Sn2TeSe (P4/mmm) was studied in DFT (PBEsol), where its energy of formation equals -0.38 eV per atom. siderite (iron(II) carbonate) (#167) was studied in r2SCAN meta-GGA, where its density of states within about 0.4 eV of the Fermi level equals 0.515 states/eV per atom, its spin polarisation near the Fermi level equals -100 % and its largest spin moment on one atom equals 3.669 μB. When it is measured, the ordered moment is 5 μB (calcite type, for Fe, neutron diffraction). Within LDA+SOC, a nanosheet of zirconium disulphide (two layers, parallel, S over Zr) is found to have an electron affinity of 5.73 eV. Fe2Co2NiPt (#99) (1 + 1 superlattice) was studied in MACE-MPA-0 (machine-learned potential), where its volume equals 12.2 Å³ per atom.